Simulation summary

When the asymmetric 43.2° grain boundary (5 -8 4)/(-10 -2 1) (Σ35) in CsCl-type RhAl is calculated with PBEsol (remark: not checked against measurements), the grain boundary energy is 1.69 J/m².
We ran PBEsol on the Σ43 (335)[1-10] symmetric tilt grain boundary in fcc Ir (remark: the same calculation in r2SCAN missed its lab check; may depend on the cell's size) and found that its grain boundary energy is 1.533 J/m².
We ran r2SCAN on the Σ29 (423)[11-2] symmetric tilt grain boundary in rock-salt TiN (remark: not checked against measurements) and found that its grain boundary energy is 2.505 J/m² and its excess volume per area is 0.50 Å.
We ran PBEsol on the Σ17(334)[11̄0] symmetric tilt grain boundary of fcc silver (remark: the same calculation in r2SCAN missed its lab check; a lower structure may exist; may depend on the cell's size) and found that its grain boundary energy is 0.407 J/m².
We ran PBEsol on the (111)[1-10] symmetric tilt grain boundary in C11b MoSi2 (remark: not checked against measurements) and found that its grain boundary energy is 2.053 J/m².
When the θ-CuAl₂ (4̄ 3̄ 5)/(1̄ 0 1) 37° asymmetric GB is calculated with RPBE (remark: not checked against measurements; a lower structure may exist), the grain boundary energy is 0.33 J/m².
We ran RPBE on the Σ31 (7-32)[11-2] symmetric tilt grain boundary in fcc Al (remark: the same calculation in r2SCAN missed its lab check) and found that its grain boundary energy is 0.424 J/m².
When the (201)[010] symmetric tilt grain boundary in rutile SnO2 is calculated with HSE06 (remark: not checked against measurements; may depend on the cell's size), the grain boundary energy is 1.986 J/m².